At the GGA-PBEsol level, Sc$_{4}$PtNi$_{2}$Ga (space group R$\bar{3}$m, no. 166) shows a B$_{0}$ of 118 GPa.

According to PET-OMat-S (machine-learned potential), Ru$_{5}$Pt$_{2}$Si$_{2}$Ge$_{2}$ (space group P3m1, no. 156) has a B$_{0}$ of 190 GPa.

According to GGA-PBEsol, TaIr (space group Cmcm, no. 63) has a B$_{0}$ of 282 GPa.

According to SevenNet-0 (machine-learned potential), Li$_{2}$UO$_{3}$ (space group C2/m, no. 12) (remark: doubtful: the cell is unstable against strain in DFT) has a B$_{0}$ of 75 GPa.

According to MACE-MPA-0 (machine-learned potential), MgSc$_{2}$N (space group P6$_{3}$/mmc, no. 194) has a B$_{0}$ of 64 GPa.

At the PET-OMat-S (machine-learned potential) level, MgAgZn$_{2}$Te$_{4}$ (space group Ama2, no. 40) (cell parameters taken from MgAgZn$_{2}$Se$_{4}$) shows a B$_{0}$ of 59 GPa.

At the GGA-PBEsol level, CaNiF6 (space group R-3) shows a B$_{0}$ of 25 GPa.

According to PET-OMat-S (machine-learned potential), Hg$_{5}$ZnS$_{2}$Te$_{4}$ (space group Cm, no. 8) has a B$_{0}$ of 39 GPa.